{"formula": "rhombohedral Cd1 Pb3 S2 Se2", "sg": "No. 160", "case": "uniaxial [11-20] strain of -3%", "xc": "r²SCAN", "volume [Å³/atom]": 26.1}
{"formula": "rhombohedral Cs2 F6 Rb1 Rh1", "sg": "No. 148", "xc": "LDA", "electron effective mass [m_e]": 1.68}
{"formula": "Ga2AlPAs2", "sg": "P3m1", "xc": "GFN1-xTB (tight binding)", "lowest optical phonon at the zone centre (negative if imaginary) [cm⁻¹]": 45.68}
{"formula": "cubic Ag1 Lu2 Mg1", "sg": "No. 225", "xc": "PBEsol+SOC", "density of states within about 0.2 eV of the Fermi level [states/eV per atom]": 0.863, "mean Fermi velocity [10⁵ m/s]": 3.559}
{"formula": "hexagonal Al1 Lu1 O3", "sg": "No. 187", "xc": "PBEsol", "static dielectric constant": 10.6, "experimental value": "Al1 Lu1 O3 (hexagonal): static permittivity = 10 (film, accumulation capacitance)"}
{"formula": "hexagonal Ge1 Hf2 N1", "sg": "No. 194", "xc": "rev-vdW-DF2", "volume [Å³/atom]": 15.2}
{"formula": "orthorhombic As1 Ca2 Mg1 Sb1", "sg": "No. 36", "xc": "r²SCAN", "electron effective mass [m_e]": 0.34}
{"formula": "orthorhombic As1 Ga4 N2 Sb1", "sg": "No. 25", "xc": "HSE06", "formation energy [eV/atom]": 0.00}
{"formula": "hexagonal Al3 Pd2 Y1", "sg": "No. 191", "case": "biaxially strained by +1.5% in the (10-10) plane", "xc": "r²SCAN", "remark": "without LO-TO splitting", "highest zone-center phonon [cm-1]": 449}
{"formula": "Mg6ZrS8", "sg": "Fm-3m", "xc": "PET-OMAD-S+D3(BJ) (machine-learned potential)", "remark": "without LO-TO splitting", "highest zone-center phonon [cm-1]": 370}
{"formula": "V2CuRuNi2Ga2", "sg": "C222", "xc": "LDA", "remark": "doubtful: it includes the strain energy of another functional's geometry", "formation energy [eV/atom]": -0.26}
{"formula": "cubic Cu4 Pd1 Sb1", "sg": "No. 216", "case": "[001]–[110] shear strain: +1.12%", "xc": "HSE06", "density of states within about 0.2 eV of the Fermi level [states/eV per atom]": 0.349, "energy relative to the unstrained cell [meV/atom]": 0.270, "shear stress [GPa]": 0.548}
{"formula": "Zr2InN", "sg": "P63/mmc", "case": "+0.75% uniaxial strain along [0001]", "xc": "r²SCAN", "lowest optical phonon at the zone centre (negative if imaginary) [cm⁻¹]": 64.72}
{"formula": "CsCl-type cadmium oxide", "xc": "HSE12s", "remark": "doubtful: it includes the strain energy of another functional's geometry", "energy relative to the wurtzite structure [meV/atom]": 460.5}
{"formula": "Ti6AgTe2", "sg": "P-62m", "xc": "SG4", "formation energy [eV/atom]": -0.33}
{"formula": "ZnGeN2", "sg": "R-3m", "xc": "DD-RSH-CAM", "computed band gap [eV]": 2.52, "experimental value": "ZnGeN2 (Pna21): band gap = 3.2 eV"}